monoclinic Cu2 O4 Sm1 (C2/c, No. 15) was studied in HSE06 (remark: 4f levels left out), where its computed min. direct gap equals 1.89 eV.